Relaxed structures from a DFT study of an ordered monolayer of the alkene C8H3F5 (Ge-H* + R-CH=CH2 → Ge-CH2CH2R*, R = pentafluorophenyl) on Ge(100)-(2×1), with one H on each dimer atom; 3.13 molecules per nm², 2 per cell

They can include metastable forms, forms that only their symmetry keeps from distorting, and reference structures, such as a clean host or a free molecule. Many lattices were held, and may come from another functional. Learned potentials proposed many of the starting structures, and made any amorphous part.

A slab (16 C, 10 F, 28 Ge and 18 H atoms), relaxed in rev-vdW-DF2 with the first 16 atoms held:
72
Lattice="8.4851 -2.8284 0 5.6567 5.6567 0 0 0 36" pbc="T T F"
H 6.503 -1.982 1
H 7.639 -0.846 1
H 3.677 0.848 1.007
H 9.331 0.846 1
H 4.808 1.98 1.007
H 10.467 1.982 1
H 6.505 3.677 1.007
H 7.637 4.808 1.007
Ge 2.828 0 1.937
Ge 8.485 0 1.937
Ge 5.657 2.828 1.937
Ge 11.313 2.828 1.937
Ge 4.243 -1.414 3.352
Ge 1.414 1.414 3.352
Ge 7.071 1.414 3.352
Ge 4.243 4.243 3.352
Ge 8.465 -2.806 4.785
Ge 5.677 -0.022 4.783
Ge 11.293 0.019 4.784
Ge 8.505 2.81 4.781
Ge 4.237 1.405 6.141
Ge 7.082 4.253 6.141
Ge 7.069 -1.414 6.303
Ge 9.898 1.417 6.293
Ge 5.66 2.829 7.502
Ge 2.833 -0.001 7.557
Ge 8.496 -0.003 7.778
Ge 11.299 2.835 7.782
Ge 4.152 -1.354 9.148
Ge 1.499 1.351 9.13
Ge 6.995 1.494 9.073
Ge 4.312 4.157 9.064
Ge 5.157 0.533 10.376
Ge 3.386 2.312 10.397
Ge 7.911 3.341 10.406
Ge 6.148 5.129 10.359
H 5.588 0.234 11.841
H 5.731 5.466 11.819
H 10.59 0.866 12.028
C 11.372 0.116 12.222
H 9.16 2.12 12.228
C 8.362 2.872 12.295
H 3.614 -0.806 12.409
F 11.442 3.222 12.507
H 1.744 1.13 12.617
H 3.749 3.477 12.657
F 8.108 -0.343 12.842
H 7.486 2.391 12.756
C 8.815 4.11 13.09
C 2.366 1.853 13.169
H 7.942 4.596 13.548
H 3.211 1.302 13.608
C 11.12 3.374 13.822
C 8.665 -0.076 14.056
C 9.838 3.816 14.161
C 10.008 -0.389 14.273
F 13.32 2.649 14.4
F 6.564 0.807 14.766
C 12.098 3.099 14.772
C 7.859 0.505 15.03
C 10.518 -0.084 15.535
C 9.591 4.008 15.521
F 3.337 2.485 15.809
F 8.373 4.449 15.927
C 11.818 3.31 16.123
C 8.399 0.787 16.285
C 9.738 0.489 16.54
C 10.558 3.774 16.501
F 12.763 3.073 17.051
F 7.637 1.36 17.234
F 10.272 0.776 17.744
F 10.28 3.982 17.801

A slab (16 C, 10 F, 28 Ge and 18 H atoms), relaxed in rev-vdW-DF2 with the first 16 atoms held:
72
Lattice="5.6567 -5.6567 0 5.6567 5.6567 0 0 0 36" pbc="T T F"
H 4.811 -3.675 1
H 6.503 -1.982 1
H 1.98 -0.848 1.007
H 7.639 -0.846 1
H 3.677 0.848 1.007
H 9.331 0.846 1
H 4.808 1.98 1.007
H 6.505 3.677 1.007
Ge 5.657 -2.828 1.937
Ge 2.828 0 1.937
Ge 8.485 0 1.937
Ge 5.657 2.828 1.937
Ge 4.243 -1.414 3.352
Ge 1.414 1.414 3.352
Ge 7.071 1.414 3.352
Ge 4.243 4.243 3.352
Ge 5.638 -5.638 4.796
Ge 2.852 -2.853 4.805
Ge 8.459 -2.802 4.8
Ge 5.675 -0.018 4.793
Ge 1.413 -1.414 6.172
Ge 4.242 1.416 6.162
Ge 4.252 -4.251 6.33
Ge 7.062 -1.405 6.324
Ge 2.832 0.004 7.57
Ge 5.65 2.827 7.573
Ge 5.667 -2.832 7.824
Ge 8.489 -0.009 7.824
Ge 4.161 -1.342 9.153
Ge 1.517 1.348 9.163
Ge 7.001 1.499 9.153
Ge 4.307 4.144 9.168
Ge 2.256 -2.254 10.444
Ge 0.495 -0.493 10.447
Ge 5.164 0.495 10.447
Ge 3.389 2.268 10.518
H 4.897 -3.653 11.615
H 9.308 0.75 11.618
H 2.573 -2.571 11.934
H 5.593 0.062 11.88
C 10.166 1.144 12.19
C 5.596 -5.591 12.285
C 2.895 2.705 12.415
H 7.464 -3.094 12.486
H 8.739 -1.878 12.558
H 0.831 0.434 12.811
H 5.24 4.833 12.825
H 3.482 0.802 13.328
F 7.863 0.082 13.533
C 9.638 1.67 13.507
C 3.616 1.882 13.5
H 4.702 2.074 13.476
F 5.626 -2.264 13.591
C 4.537 -2.871 14.139
C 8.49 1.146 14.105
C 3.07 2.238 14.863
F 1.704 0.285 14.961
F 4.409 4.202 14.958
C 7.909 1.695 15.245
C 3.989 -2.296 15.283
C 2.095 1.472 15.504
C 3.441 3.418 15.509
F 4.556 -1.202 15.839
F 6.783 1.161 15.765
C 8.492 2.812 15.842
C 7.136 -3.785 16.688
C 8.514 -1.808 16.697
F 7.947 3.357 16.944
F 6.178 -4.548 17.256
C 7.514 -2.583 17.285
F 8.903 -0.652 17.274
F 6.928 -2.181 18.428

A slab (16 C, 10 F, 28 Ge and 18 H atoms), relaxed in rev-vdW-DF2 with the first 16 atoms held:
72
Lattice="8.4851 -2.8284 0 5.6567 5.6567 0 0 0 36" pbc="T T F"
H 6.503 -1.982 1
H 7.639 -0.846 1
H 3.677 0.848 1.007
H 9.331 0.846 1
H 4.808 1.98 1.007
H 10.467 1.982 1
H 6.505 3.677 1.007
H 7.637 4.808 1.007
Ge 2.828 0 1.937
Ge 8.485 0 1.937
Ge 5.657 2.828 1.937
Ge 11.313 2.828 1.937
Ge 4.243 -1.414 3.352
Ge 1.414 1.414 3.352
Ge 7.071 1.414 3.352
Ge 4.243 4.243 3.352
Ge 8.466 -2.807 4.784
Ge 5.677 -0.022 4.783
Ge 11.293 0.019 4.785
Ge 8.505 2.809 4.783
Ge 4.235 1.402 6.143
Ge 7.08 4.251 6.144
Ge 7.072 -1.414 6.299
Ge 9.898 1.416 6.298
Ge 5.658 2.826 7.504
Ge 2.83 -0.003 7.564
Ge 8.495 -0.007 7.782
Ge 11.306 2.836 7.781
Ge 1.501 1.351 9.141
Ge 6.991 1.491 9.075
Ge 4.318 4.159 9.069
Ge 4.161 -1.352 9.152
Ge 5.151 0.542 10.388
Ge 3.376 2.33 10.416
Ge 7.932 3.322 10.415
Ge 6.166 5.116 10.367
H 5.603 0.22 11.843
H 5.735 5.429 11.833
H 10.485 0.809 12.056
C 11.322 0.116 12.243
C 8.309 2.852 12.329
H 8.682 1.819 12.361
H 10.302 3.697 12.464
H 1.856 1.028 12.61
H 3.347 -0.791 12.707
H 3.656 3.534 12.684
F 8.135 -0.512 12.796
H 7.341 2.879 12.855
C 9.317 3.833 12.937
C 2.406 1.798 13.176
H 3.296 1.318 13.611
C 8.638 -0.294 14.044
F 11.705 2.879 14.249
C 9.988 -0.554 14.288
C 9.483 3.731 14.434
F 6.48 0.457 14.73
F 7.31 4.631 14.788
C 7.776 0.194 15.02
C 10.665 3.288 15.028
C 8.478 4.157 15.305
C 10.439 -0.321 15.587
F 3.254 2.269 15.899
C 8.26 0.418 16.307
C 10.853 3.276 16.41
C 9.599 0.152 16.597
C 8.625 4.154 16.69
F 12.024 2.861 16.937
C 9.825 3.708 17.247
F 7.437 0.893 17.263
F 7.632 4.592 17.487
F 10.07 0.367 17.84
F 9.988 3.699 18.581
